Simulation summary

Q: What does r2SCAN+D3(BJ) give for HfSnTaSe6 in R3?
A: The ΔHf is -0.9 eV per atom.

Task: estimate the r2SCAN+rVV10 result for Li_{Hf} (4-fold site) in Hf3Ge2 in P4/mbm, #127 (1 out of 18).
Answer: mean density of states in a window of roughly ±0.4 eV centred on EF 0.529 states/eV per atom

Task: estimate the PET-OMAD-S (machine-learned potential) result for Pb_{Hf} in HfTi4NbN6 in P4mm, #99 (1 out of 4).
Answer: substitutional energy 7.2 eV

Task: estimate the PET-OMAD-S (machine-learned potential) result for a neutral Nb vacancy in NbPtCu in P-6m2 (36-atom cell, from the pure elements).
Answer: formation energy E_f 3.2 eV

Task: estimate the rev-vdW-DF2 result for Sn3GeO4 in P1, #1.
Answer: volume 19 A^3/atom

Q: What does vdW-DF give for RhNiAl in Fmmm, #69?
A: The mean density of states in a window of roughly ±0.4 eV centred on EF is 0.688 states/eV per atom.

Task: estimate the MACE-MPA-0 (machine-learned potential) result for Fe3AlSi2 in P4/mmm, #123 (remark: without LO-TO splitting).
Answer: highest Γ-point phonon frequency 357 cm-1

Task: estimate the HSE06 hybrid DFT result for the (110) surface of CoPd4Al5 in P4/mmm (4.2 Å film).
Answer: computed energy band gap 0.0 eV

Task: estimate the HISS+SOC result for PbSn2Te3 in Immm, #71.
Answer: computed energy band gap 0.0 eV

Task: estimate the SevenNet-0 (machine-learned potential) result for ZrMn6AlSn5 in P-6m2, #187.
Answer: compression modulus 92 GPa

Q: What does DFT (PBEsol) give for LaPd2Sn2 in C2/m?
A: The ΔHf is -0.8 eV per atom.

Task: estimate the mBEEF result for Ge2Te3(11-20) surface in R-3m, #166 (slab thickness = 6.1 Å) (remark: doubtful: it includes the strain energy of another functional's geometry).
Answer: specific surface energy 0.3 J m⁻²

Q: What does r2SCAN+SOC give for the (001) surface of RuRh2 in I4/mmm (22.7 Å film)?
A: The mean density of states in a window of roughly ±0.2 eV centred on EF is 1.027 states/eV per atom.

Task: estimate the MACE-MPA-0 (machine-learned potential) result for CdAl4Sb2As2Se in Pm, #6.
Answer: ΔHf -0.4 eV per atom

Q: What does SevenNet-l3i5 (machine-learned potential) give for Ru3PtGa4 in R-3m?
A: The c44 is 27.28 GPa, the VRH Poisson's ratio is 0.439, the polycrystalline P-wave velocity is 4.480 km s⁻¹, the polycrystalline transverse sound velocity is 1.476 km s⁻¹ and the Debye temperature (elastic) is 206.4 K.

Q: What does r2SCAN meta-GGA give for Ti_{Al} in WAlO4 in C2/m, #12 (1 out of 8) (remark: doubtful: a missing or small moment may come from starting with too little spin, or none)?
A: The ⟨dNN⟩ (dopant site, 6-fold coordination) is 1.967 Å.